Calculated properties

Al3NPAs (Imm2)
functional: r2SCAN
calculated E_gap: 0.88 eV

Nb2PdNiZn2In2 (P-4m2)
functional: r2SCAN
softest optical mode frequency at q = 0 (negative if unstable): 51.51 cm^-1

In2Ga2PSbN2 (Pm)
functional: HSE06
calculated E_gap: 0.00 eV

HfPd6Zn (P4/mmm)
functional: PET-OMat-S (machine-learned potential)
mean atomic volume: 15.6 Å^3/atom

ordered CaCd0.5Zn0.5TeSe (Pmm2)
functional: MACE-MPA-0+D3(BJ) (machine-learned potential)
softest optical mode frequency at q = 0 (negative if unstable): 17.67 cm^-1

InSn (P4/mmm), uniaxial strain ∥ [100]: +2%
functional: r2SCAN
remark: doubtful: the k-mesh, or the interpolation on it, may be too coarse
softest optical mode frequency at q = 0 (negative if unstable): -27.00 cm^-1

HfCoGe2 (P4/nmm), ε_biax = +3% in the (110) plane
functional: r2SCAN
average DOS within approximately ±0.2 eV of the Fermi level: 0.439 states/eV per atom
strain-induced change in total energy: 25.18 meV atom⁻¹
average in-plane stress (tensile positive): 8.131 GPa

BaAg2Br8 (I422)
functional: r2SCAN
remark: doubtful: it relaxed to a cell whose proportions differ from the given one's by over 8%
softest optical mode frequency at q = 0 (negative if unstable): 30.55 cm^-1